Calculations on Fm-3m CaF2(111) on P4mm BaTiO3(100) with r2SCAN+rVV10 yield a work of separation W<sub>sep</sub> of 0.806 J m⁻², a shortest nearest-neighbor distance across the interface of 2.01 Å and an interface dipole of -0.675 eV. Calculations on a film of orthorhombic LaOS(110) on hexagonal molybdenum ditelluride (0001) with r2SCAN+rVV10 yield a work of separation W<sub>sep</sub> of 0.437 J m⁻², a shortest nearest-neighbor distance across the interface of 3.21 Å and an interface dipole of -0.551 eV.